Calculated properties

compound, system, theory, zero-point correction to the activation barrier (from the adsorbed state) [eV], zero-point correction to the transition-state energy (relative to the separated reactants) [eV], zero-point correction to the adsorption energy before reaction [eV], zero-point correction to the reaction energy (from the separated reactants to the separated products) [eV]
H/Si(111) at a coverage of one H on every top-layer Si atom, "etch step (*Si)SiI3 + H2O(g) → *SiH + SiI3(OH)(g) (H2O breaking the last Si-Si back bond), 1.15 nm² cell", r²SCAN+rVV10, -0.04, -0.01, 0.03, -0.01